{"formula": "C7H14N2O4", "sg": "P-1", "case": "fluorine on the oxygen site, Wyck. 2i, x/a = 0.37, y/b = 0.53, z/c = 0.31", "xc": "r²SCAN+rVV10 with HSE06 band edges", "unpaired electrons (charge +1)": 0.00, "unpaired electrons (charge 0)": 1, "unpaired electrons (charge -1)": 0.00}
{"formula": "Gd0.75Y1.25WO6", "sg": "P2_12_12_1", "case": "random-alloy phase", "xc": "r²SCAN", "mixing energy [meV/atom]": 0.9, "interaction parameter [eV per shared site]": 0.017, "density [g/cm³]": 7.13, "volume above Vegard's law [%]": 0.0}
{"formula": "rutile (titanium(IV) oxide)", "case": "aluminum on the titanium site paired with an interstitial hydrogen atom", "xc": "HSE", "remark": "sensitive to the host's soft mode", "binding energy (positive if they attract) (Al_Ti(0) + H_i(+1) → Al_Ti–H_i(+1)) [eV]": 0.08, "binding energy (positive if they attract) (Al_Ti(-1) + H_i(+1) → Al_Ti–H_i(0)) [eV]": 0.12, "binding energy (positive if they attract) (Al_Ti(-1) + H_i(0) → Al_Ti–H_i(-1)) [eV]": 0.13}
{"formula": "Sr2GaWO6", "sg": "P2_1/c", "case": "(10-2) surface plane, terminated by half a plane of Ga over O, from the bulk band edges", "xc": "r²SCAN+U", "ionization potential [eV]": 3.98}